Calculated properties

[r2SCAN+rVV10] freestanding Hf0.5Zr0.5O2 membrane with (111) faces and 4 cation layers, derived from the polar oIII polymorph (Pca2_1), polar axis c, Hf and Zr in alternate planes, with 1 × (OH⁻ added on the positive face and H⁺ added on the negative face) per 45 Å² cell (remark: not checked against measurements): average bond length d_avg in cation layer 1 counted from the face on the positive side of the polarization = 2.141 Å, average bond length d_avg in cation layer 2 counted from the face on the positive side of the polarization = 2.138 Å, average bond length d_avg in cation layer 3 counted from the face on the positive side of the polarization = 2.140 Å, average bond length d_avg in cation layer 4 counted from the face on the positive side of the polarization = 2.119 Å
[r2SCAN+rVV10] t-HfO2 (100) slab in vacuum (P42/nmc, 8 cation layers), indexed on a 3.6 × 3.6 × 5.2 Å cell, at +3% biaxial strain, bare (remark: not checked against measurements; the film left that phase as it relaxed, and what it became depends on the search): mean bond length in cation plane 1 from each surface, averaged over both sides = 2.110 Å, mean bond length in cation plane 2 from each surface, averaged over both sides = 2.128 Å, mean bond length in cation plane 3 from each surface, averaged over both sides = 2.103 Å, mean bond length in cation plane 4 from each surface, averaged over both sides = 2.112 Å
[r2SCAN+rVV10] freestanding ZrO2 membrane with (111) faces and 5 cation layers, derived from the polar oIII polymorph (Pca2_1), polar axis c, with 1 × (O²⁻ added on the positive face and O²⁻ taken off on the negative face) per 46 Å² cell (remark: not checked against measurements): average bond length d_avg in cation layer 1 counted from the face on the positive side of the polarization = 2.096 Å, average bond length d_avg in cation layer 2 counted from the face on the positive side of the polarization = 2.156 Å, average bond length d_avg in cation layer 3 counted from the face on the positive side of the polarization = 2.171 Å, average bond length d_avg in cation layer 4 counted from the face on the positive side of the polarization = 2.148 Å, average bond length d_avg in cation layer 5 counted from the face on the positive side of the polarization = 2.097 Å